Calculated properties

With PBEsol, we obtain for LaZnFeO4 (space group R3m) (on the lattice of LuZnFeO4) a net spin moment of 0.41 μB per atom.
With PBEsol, we obtain for CSnTiV (space group P3m1, trigonal) (on the lattice of GaVCSn) a density of electronic states g(E) within roughly 0.2 eV on either side of the Fermi level of 0.913 states/eV per atom and a mean Fermi speed of 1.880 10⁵ m/s.
With MACE-MPA-0 (machine-learned potential), we obtain for FeCoPt₂ intermetallic (space group I4̄m2, tetragonal) a ΔH_f of -0.14 eV atom⁻¹.
Calculations on V₆Pt₇Ga₁₆ intermetallic (space group Fm3̄m, cubic) with PBE yield a net spin moment of 0.23 μB per atom.